Simulation summary

As1 Ga4 In2 Sb5 in P3m1, point defect Se$_{Sb}$ (site 3 of 5), 1 in 15 by DFT-r2SCAN (remark: doubtful) → energy of substitution -0.59 eV
In3 Mg5 Sr2 in C222, point defect Eu$_{Sr}$, 1 in 6 by PET-OMat-S (machine-learned potential) → energy of substitution 0.01 eV
Mo3 S2 Se6 W1 in Pm, vanadium substituting for Mo (site 2 of 3), 1 in 6 by rVV10 → energy of substitution 0.08 eV
A15 Ta$_{3}$Au, point defect Hf$_{Ta}$, 1 in 24 by SCAN+rVV10 (remark: doubtful: it includes the strain energy of another functional's geometry) → energy of substitution -0.50 eV
As2 Ga4 In1 Sb3 in R3m, point defect Ge$_{Sb}$ (site 3 of 3), 1 in 9 by PET-MAD-S 1.6 (machine-learned potential) → energy of substitution 0.52 eV
Nb5 Si3 in P6$_{3}$/mcm, point defect Sb$_{Si}$, 1 in 12 by rMS-RPBEl (remark: doubtful: it includes the strain energy of another functional's geometry) → energy of substitution 1.23 eV
KAcCl4 in P4/mmm, Li substituting for K, 1 in 4 by BEEF-vdW (remark: doubtful: it includes the strain energy of another functional's geometry) → energy of substitution 1.01 eV
Al1 Ga5 P2 Sb4 in P3m1, point defect Cd$_{Al}$, 1 in 4 by PET-OMat-S+D3(BJ) (machine-learned potential) → energy of substitution 0.66 eV